{"formula": "Li3Zn2Be8B3O16", "sg": "P-4", "xc": "r²SCAN", "E [GPa]": 297}